[WC] GaBP2 (P-4m2, No. 115), ε_biax = +2.4% in the (110) plane: volume per atom = 16.2 Å³/atom
[r2SCAN] Sr2CdIn3 (Cm, No. 8): average distance from the Cd site to its 4 nearest neighbors = 2.973 angstrom